Calculated properties

MnRhGe (space group Pnma) by DFT (r2SCAN) -> mean Bader charge (Mn) 0.87 e, mean Bader charge (Rh) -0.79 e, mean Bader charge (Ge) -0.07 e
Cu2IrMg8 (space group No. 12) by DFT (r2SCAN) -> mean Bader charge (Mg) 1.44 e, mean Bader charge (Ir) -5.12 e, mean Bader charge (Cu) -3.18 e
Co5Fe2Ti (space group No. 139) by DFT (r2SCAN) -> mean Bader charge (Ti) 1.40 e, mean Bader charge (Fe) 0.25 e, mean Bader charge (Co) -0.38 e
Bi5NaNb4O18 (space group No. 8) by DFT (r2SCAN) -> mean Bader charge (Na) 0.89 e, mean Bader charge (Bi) 1.99 e, mean Bader charge (Nb) 2.85 e, mean Bader charge (O) -1.24 e